First-principles data

With HSE06, we obtain for Zr_V in A15 IrV3 (1 out of 24) (remark: doubtful: it includes the strain energy of another functional's geometry) a ΔE_sub of 1.06 eV.